Computed values

Cu2Al6O5(BO3)4 (Cm) was studied in r2SCAN meta-GGA, where its elastic tensor component C46 equals -2.1 GPa.
Rb3CeBi3S8 (R-3m) was studied in r2SCAN+rVV10 shifted to the HSE06 gap, where its long-wavelength refractive index equals 2.47, its high-frequency dielectric constant ε∞ equals 6.11, its refractive index at 589 nm equals 2.67, its optical birefringence (λ → ∞) equals 0.258, its birefringence Δn at 589 nm equals 0.367 and its direct absorption edge (α = 1 μm⁻¹) equals 2.48 eV.
Within r2SCAN meta-GGA, HfCuGa2 intermetallic (P4/mmm) is found to have a rigidity modulus of 73.5 GPa, a modulus of elasticity of 185 GPa, a lateral contraction ratio ν of 0.26, a ρ of 10.1 g/cm3, a bulk modulus of 128 GPa and a universal elastic anisotropy (AU) of 0.17.
Within r2SCAN meta-GGA, Cu4AlS4 (copper aluminum sulfide) (I-42m) is found to have an orbital-resolved DOS at EF for Cu 3d (eV⁻¹ per Cu atom) of 0.42, an orbital-resolved DOS at EF for Al 3p (eV⁻¹ per Al atom) of 0.014 and an orbital-resolved DOS at EF for S 3p (eV⁻¹ per S atom) of 0.42.
Within r2SCAN meta-GGA, Cd4SF6 (P4_2/nmc) is found to have a convex hull distance ΔE_hull of 27 meV per atom, an atomisation energy per atom of 3.30 eV/atom and a ρ of 5.79 g/cm3.
HgCr2S4 (mercury thiochromite) (Fd-3m) was studied in r2SCAN meta-GGA, where its electron band mass equals 0.13 m₀.
Hf4ON (P21/c) was studied in r2SCAN meta-GGA, where its reflectivity (450 nm) equals 41 %, its reflectivity (550 nm) equals 43 %, its reflectivity (633 nm) equals 45 % and its reflectivity (650 nm) equals 46 %.
Within r2SCAN meta-GGA, WFe4Pt (F-43m) is found to have an avg. Bader charge (W) of 0.63 e, an avg. Bader charge (Fe) of 0.10 e and an avg. Bader charge (Pt) of -1.02 e.